r²SCAN predicts that VMg₂As₃ in Cmc2₁ has an ω_max(Γ) of the simulation cell of 351.0 cm-1.